Calculated properties

Task: estimate the r2SCAN+rVV10 result for Bi2Sn2O5 (space group P21).
Answer: E_form -1.5 eV atom⁻¹

Q: What does DFT-PBEsol give for Ir2CrTi (space group I4/mmm)?
A: The E_form is -0.5 eV atom⁻¹.

Task: estimate the r2SCAN+U result for Ni2P2O7 (space group Cc).
Answer: E_form -2.1 eV atom⁻¹

Q: What does r2SCAN+rVV10 give for Ti3YSb4 (space group Fmmm)?
A: The E_form is -0.8 eV atom⁻¹.

Task: estimate the DFT-r2SCAN result for Zn2NiSr3Sb4 (space group Cm).
Answer: E_form -0.8 eV atom⁻¹

Q: What does r2SCAN+rVV10 give for Y2C3Sb (space group Cm)?
A: The E_form is -0.6 eV atom⁻¹.

Q: What does DFT-HSE06 give for WTi2CoN5 (space group Cm)?
A: The E_form is -0.9 eV atom⁻¹.

Task: estimate the r2SCAN+rVV10 result for Mn3Te2Cl4 (space group Pnnm).
Answer: E_form -1.1 eV atom⁻¹

Task: estimate the DFT-PBEsol result for Mn4V5C2 (space group I4/mmm).
Answer: E_form -0.4 eV atom⁻¹

Task: estimate the DFT-r2SCAN result for InGeSi (space group P-3).
Answer: E_form 0.0 eV atom⁻¹

Task: estimate the r2SCAN+D4 result for W26S53 (space group P1).
Answer: E_form -0.9 eV atom⁻¹

Task: estimate the DFT-r2SCAN result for Y2Ti3B2 (space group P2/m).
Answer: E_form -0.5 eV atom⁻¹

Q: What does r2SCAN+U give for TiScMnO5 (space group P21/c)?
A: The E_form is -3.1 eV atom⁻¹.

Task: estimate the DFT-r2SCAN result for Sn4CrTi2 (space group Cccm).
Answer: E_form -0.1 eV atom⁻¹

Q: What does r2SCAN+rVV10 give for MnAg4O3S (space group P1)?
A: The E_form is -0.9 eV atom⁻¹.

Q: What does DFT-r2SCAN give for AlAu (space group I41/amd)?
A: The E_form is -0.4 eV atom⁻¹.
Experiment gives AlAu (β) a formation enthalpy of -77.4 kJ/mol, or -0.401 eV/atom.